First-principles data

Calculations on Ag3RhF8 (C222) with r2SCAN meta-GGA (remark: has imaginary modes; may be too low, without LO-TO splitting) yield a highest phonon frequency of 566 cm-1.
Calculations on holes in the valence band of BaGe₄O₉ (P321) with HSE06 + SOC yield a Seebeck coefficient at 900 K (doping 1e+18 per cm³) of 827 μV/K, a Seebeck coefficient at 900 K (doping 1e+19 per cm³) of 628 μV/K, a Seebeck coefficient at 900 K (doping 1e+20 per cm³) of 430 μV/K and a Seebeck coefficient at 900 K (doping 1e+21 per cm³) of 230 μV/K.